Simulation summary

[revM06] matlockite-type SrFBr: theoretical bandgap energy = 8.13 eV